Calculated properties

With r²SCAN, we obtain for InAs (F-43m) (under a constant hydrostatic pressure of 8 GPa, in tension along [100], other stresses relaxed, stress and strain counted from the hydrostatic state) (remark: past the first instability in r2SCAN) an interatomic distance of the most elongated In-As neighbor pair at 20% strain in tension of 2.627 Å, an interatomic distance of the most elongated In-As neighbor pair at 22.5% strain in tension of 2.642 Å, an interatomic distance of the most elongated In-As neighbor pair at 25% strain in tension of 2.655 Å, an interatomic distance of the most elongated In-As neighbor pair at 27.5% strain in tension of 2.669 Å, an interatomic distance of the most elongated In-As neighbor pair at 30% strain in tension of 2.681 Å and an interatomic distance of the most elongated In-As neighbor pair at 31.2% strain in tension of 2.685 Å.